First-principles data

Crystal	System	Functional	Mean d(C-Pt) of the bonds to the surface [Å]	Mean Bader charge of the largest adsorbed fragment of a molecule [e]	Δμ$_z$ of the cell relative to the uninhibited surface, with z along the outward normal and positive meaning positive end outward [e Å]
bare Pt(111) slab	inhibitor layer of 3-hexyne (bound by hexyne → C6H9* + ½ H2), 1.67 nm² slab cell, inhibitor loading 0.6 molecules/nm²	r2SCAN+rVV10	2.09	0.02	0.70